We ran DD-r2SCANH on a neutral Sr self-interstitial in NaSrCuF6 in P312 (27-atom cell) and found that its theoretical energy gap between occupied and unoccupied states is 6.145 eV, its M_tot per cell is 4 Bohr magnetons and its maximum spin magnetic moment on a single atom is 1.462 Bohr magnetons.
When Bi incorporated on the Te sublattice (next to 1 Cd and 3 Hg) in Cd3HgS2Te2 in R3m (1 in 8) is calculated with DFT-r2SCAN (remark: doubtful: the moment doesn't fit the electron count, so bands are partly filled on this k-mesh), the theoretical energy gap between occupied and unoccupied states is 0.000 eV.
When Zr substituting for Hf in Hf2C in Fd-3m (1 in 32) is calculated with DFT-HSE06, the theoretical energy gap between occupied and unoccupied states is 0.146 eV.
When Al incorporated on the W sublattice in monoclinic NiWO4 (25% Al) is calculated with M06-2X (remark: not the ground state), the theoretical energy gap between occupied and unoccupied states is 4.093 eV, the M_tot per cell is 5 Bohr magnetons and the maximum spin magnetic moment on a single atom is 1.776 Bohr magnetons.
When V substituting for Sc (site 1 of 2) in Y3ScO6 in R-3 (1 in 4) is calculated with DFT-r2SCAN, the theoretical energy gap between occupied and unoccupied states is 1.065 eV.
When a neutral Te vacancy (site 3 of 5) in Pb4Sn3Se2Te5 in Cm (42-atom cell) is calculated with PBEsol0, the theoretical energy gap between occupied and unoccupied states is 0.618 eV.
When La6P3As2Bi in C2/m is calculated with GAM, the theoretical energy gap between occupied and unoccupied states is 0.000 eV.
When Pd incorporated on the Mg sublattice in periclase (MgO) (1 in 27) is calculated with LDA+U, the theoretical energy gap between occupied and unoccupied states is 0.699 eV.
When Pb substituting for Ga in CdGaSbS in R3m (1 in 7) is calculated with DFT (LDA), the theoretical energy gap between occupied and unoccupied states is 0.000 eV.
When Se incorporated on the Ru sublattice in Ba2LaRuO6 in R-3 (1 in 4) is calculated with TM (remark: not the ground state), the theoretical energy gap between occupied and unoccupied states is 0.000 eV.
We ran HSE12 on In incorporated on the Mo sublattice (site 3 of 3) in WMo3Se4Te4 in Pmm2 (1 in 6) (remark: doubtful: the moment doesn't fit the electron count, so bands are partly filled on this k-mesh) and found that its theoretical energy gap between occupied and unoccupied states is 0.000 eV, its M_tot per cell is 1.502 Bohr magnetons and its maximum spin magnetic moment on a single atom is 0.727 Bohr magnetons.
We ran SCAN+rVV10 on Co incorporated on the Si sublattice (site 7 of 10) in SnGeSi10 in Pmm2 (1 in 20) and found that its theoretical energy gap between occupied and unoccupied states is 0.000 eV.
When a neutral P-on-Pb antisite in KPbP in P63mc (24-atom cell) is calculated with BLYP, the theoretical energy gap between occupied and unoccupied states is 0.000 eV.
We ran DD-RSH-CAM on Ag incorporated on the Ga sublattice in GaSb-I (12.5% Ag) (remark: doubtful: the moment doesn't fit the electron count, so bands are partly filled on this k-mesh) and found that its theoretical energy gap between occupied and unoccupied states is 0.000 eV, its M_tot per cell is 0.750 Bohr magnetons and its maximum spin magnetic moment on a single atom is 0.123 Bohr magnetons.
When Hf substituting for Sc in Sc2CrSbO8 in Cmmm (1 in 8) is calculated with DD-RSH-CAM, the theoretical energy gap between occupied and unoccupied states is 0.024 eV, the M_tot per cell is 5 Bohr magnetons and the maximum spin magnetic moment on a single atom is 1.915 Bohr magnetons.
When Bi incorporated on the Te sublattice (site 1 of 3) in Sr6SeTe5 in C2/m (1 in 15) is calculated with HSE06+SOC, the theoretical energy gap between occupied and unoccupied states is 0.801 eV.
We ran DD-RSH-CAM on a neutral Pb vacancy in K2CdPbO4 in P2/m (32-atom cell) and found that its theoretical energy gap between occupied and unoccupied states is 0.779 eV, its M_tot per cell is 4 Bohr magnetons and its maximum spin magnetic moment on a single atom is 0.906 Bohr magnetons.
We ran GAM on Rh substituting for Zn in chalcopyrite ZnSiP2 in I-42d (1 in 8) and found that its theoretical energy gap between occupied and unoccupied states is 0.000 eV.
We ran DFT-PBEsol on a neutral Bi vacancy (site 1 of 2) in CsRbMg2Bi2 in P4mm (24-atom cell) and found that its theoretical energy gap between occupied and unoccupied states is 0.000 eV.
When a neutral O vacancy (site 1 of 4) in RbAuS2O8 in P-1 (36-atom cell) is calculated with DFT-PBEsol, the theoretical energy gap between occupied and unoccupied states is 1.982 eV.
When Sn incorporated on the Sb sublattice in Ga3PAsSb in P2_1 (1 in 8) is calculated with AM05, the theoretical energy gap between occupied and unoccupied states is 0.000 eV.
When Er incorporated on the Al sublattice (site 2 of 4) in Al6N5As in R3 (1 in 12) is calculated with DFT-HSE06, the theoretical energy gap between occupied and unoccupied states is 2.752 eV, the M_tot per cell is 3 Bohr magnetons and the maximum spin magnetic moment on a single atom is 2.965 Bohr magnetons.
We ran DFT-r2SCAN on Ta2Sn3SSe9 in P1 and found that its theoretical energy gap between occupied and unoccupied states is 0.141 eV.
We ran vdW-DF-C09 on Ge incorporated on the Ga sublattice (next to 4 P) in Ga8P3As3Sb2 in Amm2 (1 in 16) and found that its theoretical energy gap between occupied and unoccupied states is 0.000 eV.
We ran rVV10 on Si incorporated on the Sn sublattice (site 2 of 4) in Sn4GeS4Se6 in P3m1 (1 in 12) and found that its theoretical energy gap between occupied and unoccupied states is 0.112 eV.
When Sn incorporated on the Pb sublattice in PbS in P6_3/mmc (1 in 18) is calculated with DFT-PBEsol, the theoretical energy gap between occupied and unoccupied states is 0.000 eV.
We ran RS-DDH on a neutral H interstitial defect in dolomite-type MnB2SnO6 (40-atom cell) and found that its theoretical energy gap between occupied and unoccupied states is 2.097 eV, its M_tot per cell is 19 Bohr magnetons and its maximum spin magnetic moment on a single atom is 4.610 Bohr magnetons.
We ran M06-SX on Cr incorporated on the Pd sublattice in pyrite-type PdN2 (1 in 16) (remark: doubtful: the moment doesn't fit the electron count, so bands are partly filled on this k-mesh) and found that its theoretical energy gap between occupied and unoccupied states is 0.000 eV, its M_tot per cell is 3 Bohr magnetons and its maximum spin magnetic moment on a single atom is 3.375 Bohr magnetons.
We ran DFT-HSE06 on In substituting for Ge (4-fold site) in Y2Ru3Ge5 in C2/c (1 in 20) and found that its theoretical energy gap between occupied and unoccupied states is 0.000 eV.
We ran DFT-HSE06 on HgSnAs2 in I-42d and found that its theoretical energy gap between occupied and unoccupied states is 0.026 eV.
When Ge substituting for Ga (site 4 of 7) in Ga7AlSe7S in P3m1 (1 in 21) is calculated with HSE06+D3(BJ), the theoretical energy gap between occupied and unoccupied states is 0.000 eV and the maximum spin magnetic moment on a single atom is 0.144 Bohr magnetons.
We ran GW (G0W0@r2SCAN) on a neutral Bi vacancy in LaBiO3 in R-3 (30-atom cell) and found that its theoretical energy gap between occupied and unoccupied states is 1.395 eV.